Task: estimate the r2SCAN meta-GGA result for an O atom (of a hydroxyl; neighbours Ga at 1.89 Å (which has 4 O), In at 2.17 Å (5 O); H at 0.977 Å; 0.98 Å from the defect) at interstitial H (charge +1; as a hydroxyl; nearest metals Ga at 2.5 Å, Ga at 2.7 Å, In at 2.8 Å, Ga at 3.3 Å and Ga at 3.9 Å) in amorphous InGaZnO4 with a low mass density of 4.75 g cm⁻³ (remark: not checked against measurements; a learned potential made the glass; includes a lasting rearrangement of the glass; without the cell's charged background, about 0.2 eV higher per unit of positive charge; with the core hole its sign may differ).
Answer: initial-state O 1s binding-energy shift (relative to its element's mean in the defect-free film) 0.54 eV and initial-state O 1s binding-energy shift (relative to the same atom without the defect) -0.11 eV

Q: What does r2SCAN meta-GGA give for an O atom (bonded to 1 Ga and 2 Zn; to 1 In, 1 Ga and 1 Zn without the defect; 2.39 Å from the defect) at an O vacancy (charge +2; the missing O was bonded to 2 In and 2 Zn; nearest metals Zn at 1.8 Å, Zn at 2.1 Å, In at 2.3 Å, In at 2.7 Å and Ga at 3.3 Å) in In-Ga-Zn oxide (amorphous, 2:1:1 metal atomic ratio) (remark: not checked against measurements; a learned potential made the glass; includes a lasting rearrangement of the glass; without the cell's charged background, about 0.2 eV higher per unit of positive charge; with the core hole its sign may differ)?
A: The initial-state O 1s binding-energy shift (relative to its element's mean in the defect-free film) is 0.06 eV and the initial-state O 1s binding-energy shift (relative to the same atom without the defect) is 0.00 eV.

Task: estimate the r2SCAN meta-GGA result for an O atom (bonded to 2 In and 1 Ga; 2.87 Å from the defect) at an O vacancy holding two H (charge 0; as two H on metals; the missing O was bonded to 2 In and 1 Zn; nearest metals In at 2.1 Å, In at 2.1 Å, Zn at 2.2 Å, In at 3.2 Å and Zn at 3.2 Å) in In-Ga-Zn oxide (amorphous, 5:1:3 metal atomic ratio) (remark: not checked against measurements; a learned potential made the glass; with the core hole its sign may differ).
Answer: initial-state O 1s binding-energy shift (relative to its element's mean in the defect-free film) 0.35 eV and initial-state O 1s binding-energy shift (relative to the same atom without the defect) 0.10 eV

Q: What does r2SCAN meta-GGA give for an O atom (bonded to 2 In and 1 Ga; 2.54 Å from the defect) at interstitial H (charge -1; as a hydroxyl; nearest metals Ga at 2.5 Å, In at 2.6 Å, In at 2.7 Å, Ga at 2.8 Å and In at 3.1 Å) in amorphous In-Ga-Zn oxide (In:Ga:Zn = 4:1:1) (remark: not checked against measurements; a learned potential made the glass; metals trap two of the electrons, and in HSE06 such forms are almost never as stable as charge +1; includes a lasting rearrangement of the glass; without the cell's charged background, about 0.2 eV higher per unit of positive charge; with the core hole its sign may differ)?
A: The initial-state O 1s binding-energy shift (relative to its element's mean in the defect-free film) is 0.11 eV and the initial-state O 1s binding-energy shift (relative to the same atom without the defect) is 0.04 eV.

Q: What does r2SCAN meta-GGA give for an O atom (bonded to 3 In; 3.44 Å from the defect) at an O vacancy (charge +2; the missing O was bonded to 3 In and 1 Zn; nearest metals Zn at 2.1 Å, In at 2.2 Å, In at 2.5 Å, In at 2.7 Å and Zn at 3.4 Å) in amorphous indium zinc oxide with an atomic In:Zn ratio of 1:1 (remark: not checked against measurements; a learned potential made the glass; without the cell's charged background, about 0.2 eV higher per unit of positive charge; with the core hole its sign may differ)?
A: The initial-state O 1s binding-energy shift (relative to its element's mean in the defect-free film) is 0.04 eV and the initial-state O 1s binding-energy shift (relative to the same atom without the defect) is 0.48 eV.

Q: What does r2SCAN meta-GGA give for an O atom (bonded to 4 In; 3.44 Å from the defect) at an O vacancy (charge 0; the missing O was bonded to 3 In; nearest metals In at 1.7 Å, In at 1.8 Å, In at 2.8 Å, In at 3.3 Å and In at 3.7 Å) in amorphous indium zinc oxide with an atomic In:Zn ratio of 2:1 (remark: not checked against measurements; a learned potential made the glass; with the core hole its sign may differ)?
A: The initial-state O 1s binding-energy shift (relative to its element's mean in the defect-free film) is 0.00 eV and the initial-state O 1s binding-energy shift (relative to the same atom without the defect) is -0.05 eV.

Task: estimate the r2SCAN meta-GGA result for an O atom (bonded to 3 In; 2.22 Å from the defect) at interstitial H (charge +1; as a hydroxyl; nearest metals In at 2.6 Å, In at 2.8 Å, In at 2.9 Å, In at 3.2 Å and In at 3.3 Å) in amorphous In2O3 (a-In2O3) (remark: not checked against measurements; a learned potential made the glass; without the cell's charged background, about 0.2 eV higher per unit of positive charge; with the core hole its sign may differ).
Answer: initial-state O 1s binding-energy shift (relative to its element's mean in the defect-free film) -0.01 eV and initial-state O 1s binding-energy shift (relative to the same atom without the defect) 0.14 eV

Q: What does r2SCAN meta-GGA give for an O atom (bonded to 4 In and 1 Ga; to 3 In and 1 Ga without the defect; 3.44 Å from the defect) at interstitial H (charge +1; as a hydroxyl; nearest metals In at 2.5 Å, Zn at 2.6 Å, In at 2.8 Å, In at 2.8 Å and Zn at 2.8 Å) in In-Ga-Zn oxide (amorphous, 3:1:1 metal atomic ratio) (remark: not checked against measurements; a learned potential made the glass; includes a lasting rearrangement of the glass; without the cell's charged background, about 0.2 eV higher per unit of positive charge; with the core hole its sign may differ)?
A: The initial-state O 1s binding-energy shift (relative to its element's mean in the defect-free film) is -0.01 eV and the initial-state O 1s binding-energy shift (relative to the same atom without the defect) is 0.13 eV.

Q: What does r2SCAN meta-GGA give for an O atom (bonded to 2 Ga and 2 Zn; to 1 Ga and 3 Zn without the defect; 3.84 Å from the defect) at interstitial H (charge +1; as a hydroxyl; nearest metals Zn at 2.3 Å, Ga at 2.5 Å, In at 2.7 Å, Zn at 2.8 Å and Ga at 3.0 Å) in In-Ga-Zn oxide (amorphous, 1:2:1 metal atomic ratio) (remark: not checked against measurements; a learned potential made the glass; includes a lasting rearrangement of the glass; without the cell's charged background, about 0.2 eV higher per unit of positive charge; with the core hole its sign may differ)?
A: The initial-state O 1s binding-energy shift (relative to its element's mean in the defect-free film) is 0.22 eV and the initial-state O 1s binding-energy shift (relative to the same atom without the defect) is 0.59 eV.

Task: estimate the r2SCAN meta-GGA result for an O atom (neighbours Ga at 1.87 Å (which has 4 O), Ga at 1.92 Å (4 O), Ga at 1.92 Å (4 O); 2.65 Å from the defect) at an O vacancy holding one H (charge +1; as H on metal; the missing O was bonded to 2 In and 2 Ga; nearest metals Ga at 2.1 Å, In at 2.2 Å, In at 2.2 Å, Ga at 2.4 Å and In at 3.5 Å) in amorphous In-Ga-Zn oxide (In:Ga:Zn = 3:2:1) (remark: not checked against measurements; a learned potential made the glass; without the cell's charged background, about 0.2 eV higher per unit of positive charge; with the core hole its sign may differ).
Answer: initial-state O 1s binding-energy shift (relative to its element's mean in the defect-free film) 0.91 eV and initial-state O 1s binding-energy shift (relative to the same atom without the defect) 0.46 eV

Q: What does r2SCAN meta-GGA give for an O atom (neighbours Ga at 1.86 Å (which has 4 O), Ga at 1.86 Å (4 O), Zn at 2.06 Å (4 O); 2.3 Å from the defect) at an O vacancy (charge +2; the missing O was bonded to 1 In, 1 Ga and 1 Zn; nearest metals Ga at 2.3 Å, Zn at 2.4 Å, In at 2.5 Å, Ga at 2.7 Å and Zn at 3.2 Å) in In-Ga-Zn oxide (amorphous, 1:3:6 metal atomic ratio) (remark: not checked against measurements; a learned potential made the glass; without the cell's charged background, about 0.2 eV higher per unit of positive charge; with the core hole its sign may differ)?
A: The initial-state O 1s binding-energy shift (relative to its element's mean in the defect-free film) is 0.04 eV and the initial-state O 1s binding-energy shift (relative to the same atom without the defect) is 0.71 eV.

Q: What does PBEsol on HSE06 geometries give for the model's only O atom bonded to two Hf and two In in the amorphous HfO2 in a stack of a-HfO2/a-InGaZnO4 stack (remark: atoms' shifts narrowly missed their lab check; one small model of the interface; the band offset between the layers probably has the wrong sign)?
A: The initial-state O 1s binding-energy shift (relative to the mean line inside the amorphous InGaZnO4) is -0.12 eV.